Task: estimate the PBEsol result for HfTiN$_{2}$ (P$\bar{6}$m2).
Answer: θ$_{D}$ from elastic constants 602.8 K

Q: What does PBEsol give for BaSrZrTiO6 (Pmm2)?
A: The θ$_{D}$ from elastic constants is 540.5 K.